Computed values

## ordered AlP0.25As0.25Sb0.5 [P3m1], neutral Sb monovacancy (site 2 of 2), 32-atom host supercell
GGA-PBEsol results
remark: doubtful
net spin moment of the cell: 0.336 μB
largest spin moment on one atom: 0.021 μB

## intermetallic Cr2Rh3Zn [P4/mmm], (101) face, 11.3 Å thick film
GGA-PBEsol results
remark: doubtful
mean distance to the nearest neighbour: 2.477 Å
distance between the film's outermost nuclei: 9.838 Å
shortest distance between two atoms: 2.313 Å

## Hf4Pt2NiPdGe4 [Cm]
PET-OMat-S (machine-learned potential) results
transverse speed of sound in a polycrystal: 2.296 km/s
elastic Debye temperature: 287.4 K

## Pb2Sn4Zn2SeS7 [P1]
BEEF-vdW results
hole mass (harmonic mean over directions): 0.407 m_e

## MnFe2Ni3 [C2/m], (100) surface, 14.9 Å film
SOGGA results
remark: doubtful: it includes the strain energy of another functional's geometry
surface energy: 2.69 J/m²

## LiLaAg2P2 (lithium lanthanum silver phosphide), (10-10)-oriented film, thickness t ≈ 15 Å (ordered-cell indices), In substitution at the outermost Ag sites
HSE results
remark: doubtful: this k-mesh is coarse for a metal
work function: 4.73 eV

## BaV3O8 (barium vanadium oxide) [P21/m], S-on-O substitution (site 3 of 6), substituted fraction x = 1/32
PBEsol+DMFT results
largest lasting moment of a d shell in the paramagnet: 0.942 μB
largest instantaneous moment of a d shell: 1.609 μB

## ordered W0.5Mo0.5S1.5Se0.5 [P-3m1], As-on-Se substitution, substituted fraction x = 1/6
HSE06+D3(BJ) results
calculated gap between filled and empty levels: 0.000 eV

## Rb2WBr6 (rubidium tungsten bromide) [Fm-3m]
MS-PBEl results
density of states within about 0.2 eV of the Fermi level: 1.255 states/eV per atom

## PbGeI4 [C2/m], sheet, 4 layers
r²SCAN results
electron affinity: 3.79 eV

## Hf2SnS2Se4 [Cm]
rev-vdW-DF2 results
volume: 24.3 Å³ per atom

## intermetallic MoRu10Co [R-3], Pd-on-Co substitution, substituted fraction x = 1/4
r²SCAN results
lattice constant a: 4.661 Å
lattice constant c: 25.91 Å
mean distance from the doped site to its 12 nearest neighbours: 2.718 Å
change in volume per atom: 0.662 %

## intermetallic Y3Al2 [P4/mbm], neutral Y monovacancy (4-fold site), 30-atom simulation cell, Al-rich chemical potentials
r2SCAN+SOC results
formation energy: 1.63 eV

## LaPdNiSb2 (lanthanum palladium nickel antimonide) [P4/nmm], (100) face, 4.6 Å thick film
r²SCAN results
mean distance to the nearest neighbour: 2.651 Å
distance between the film's outermost nuclei: 2.991 Å
shortest distance between two atoms: 2.536 Å

## Sc3Se, (001) film, about 8 Å thick, with In for the outermost Sc
GGA-PBEsol results
mean distance to the nearest neighbour: 2.790 Å
height between the outermost atoms: 7.918 Å
distance from a replaced site to the nearest atom of the rest of the film: 3.117 Å

## intermetallic CaPd2Sn [Pmmn]
mBEEF results
density of states within about 0.4 eV of the Fermi level: 0.396 states/eV per atom

## La3Sn4Bi [I4/mcm], Ga substituting for Sn, 1 in 16
r²SCAN results
lattice constant a: 8.766 Å
lattice constant c: 12.59 Å
mean distance from the doped site to its 9 nearest neighbours: 3.261 Å
change in volume per atom: -0.847 %

## Bi2 F1 In1 O4 [C2/m]
SG4 results
mean electron effective mass: 0.49 electron masses

## intermetallic Hf3RuPd2 [P4/mmm], (110) face, 4.5 Å thick film
GGA-PBEsol results
work function: 3.87 eV

## CaCoPdGe2 [I-4m2], (100) surface, 4.1 Å film
HSE results
density of states within about 0.2 eV of the Fermi level: 0.422 states/eV per atom
spin polarisation near the Fermi level: 21.10 %
largest spin moment on one atom: 1.857 μB

## intermetallic Zr2In [Cmcm]
MACE-MPA-0 (machine-learned potential) results
bulk modulus: 98 GPa

## RbHg2F5 [Immm]
r²SCAN results
lattice constant a: 3.629 Å
lattice constant b: 5.909 Å
lattice constant c: 11.95 Å

## MoRuCoSi3 [R3m], V substituting for Mo (4-fold site), 1 in 6
HSEsol results
density of states within about 0.4 eV of the Fermi level: 0.240 states/eV per atom

## Ge2 Mn1 Se4 [R-3m], Re-on-Mn substitution, substituted fraction x = 1/4
r2SCAN+rVV10 results
remark: doubtful: two programs disagree under rVV10
lattice constant c: 38.96 Å

## TiRuO3 (titanium ruthenium oxide) [P21/m], (010) face, 11.0 Å thick film
HSE results
electron affinity: 3.05 eV

## B1 Cr1 F6 Tl1 [P1]
GGA-PBEsol results
remark: doubtful
lattice constant a: 4.706 Å
lattice constant b: 5.303 Å

## Zr6C2O [Pnnm], (010) surface, 5.6 Å film
HSE results
density of states within about 0.2 eV of the Fermi level: 0.729 states/eV per atom

## SrMgPdAg [R3m], (11-20) surface, 11.5 Å film
HSE results
density of states within about 0.2 eV of the Fermi level: 0.401 states/eV per atom

## ordered W0.2Mo0.8Rh [P4/mmm], Pd-on-Rh substitution (site 3 of 3), dopant: Pd, 10%
r²SCAN results
density of states within about 0.4 eV of the Fermi level: 0.609 states/eV per atom

## HfZr2NbN4 (hafnium zirconium niobium nitride) [R3m], (11-20) face, 6.4 Å thick film
GGA-PBEsol results
work function: 3.15 eV

## copper chromium disulfide [R3m], (11-20) face, 3.5 Å thick film
AM05 results
net magnetic moment: 0.75 μB per atom

## Bi2FeAlO6 (bismuth iron aluminum oxide) [R-3], neutral Bi monovacancy, 40-atom host supercell
GGA-PBEsol results
remark: not the ground state
calculated gap between filled and empty levels: 0.000 eV